Simulation summary

Q: What does HSE06 give for MnSbSe2I (space group C2/m, monoclinic) (ferromagnetic (001) planes stacked antiferromagnetically)?
A: The magnetic moment is 0.00 μB/atom.

Task: estimate the LDA result for VZrHf2Te8 (space group P-3m1, trigonal).
Answer: magnetic moment 0.10 μB/atom

Q: What does GGA-PBEsol give for Ni2Co5SiGe3 (space group P-6m2, hexagonal) (pressurized to 12 GPa)?
A: The magnetic moment is 0.15 μB/atom.

Task: estimate the r²SCAN result for Zn4Ni3CdO8 (space group P3m1, trigonal).
Answer: magnetic moment 0.38 μB/atom

Q: What does rSCAN give for CoCs3Br5 (space group I4/mcm, tetragonal) (+2% (001) biaxial strain, out-of-plane dimension fixed)?
A: The magnetic moment is 0.33 μB/atom.

Q: What does GGA-PBE give for CoMn3 (space group P4/mmm, tetragonal) (+3% (001) biaxial strain) (remark: doubtful)?
A: The magnetic moment is 1.46 μB/atom.

Q: What does r²SCAN give for Mn6BaNa2O14 (space group C2, monoclinic)?
A: The magnetic moment is 0.78 μB/atom.

Task: estimate the LAK result for CaCoO3 (space group Pm-3m) (remark: doubtful).
Answer: magnetic moment 0.54 μB/atom

Task: estimate the LDA result for TiCsBr3 (space group P63/mmc, hexagonal) (+3% (0001) biaxial strain) (remark: doubtful: the k-mesh, or the interpolation on it, may be too coarse).
Answer: magnetic moment 0.25 μB/atom

Q: What does PW91 give for Co4InGe (space group P-6m2)?
A: The magnetic moment is 0.63 μB/atom.

Q: What does TPSS give for HFeO2 (space group Pmn21, orthorhombic)?
A: The magnetic moment is 0.25 μB/atom.

Task: estimate the revPBE result for Ni2CoFe (space group F-43m, cubic) (pressurized to 9 GPa).
Answer: magnetic moment 1.40 μB/atom